Simulation summary

clean (-111) face of HfO2 in the monoclinic phase, surface O atom (bonded to 2 Hf, and to Ga of the adsorbate; level with the adsorbate-free surface's top heavy atom) beside the adsorbed product of the step GaEt3 → GaEt2* + Et*, adsorbed at a surface density of 0.76 × 10¹⁴ per cm² by r²SCAN+rVV10 (remark: the product may have lower forms) -> shortest bond length O-Hf 2.03 Å, longest bond length O-Hf 2.17 Å, bond length O-Ga (to the adsorbate) 1.91 Å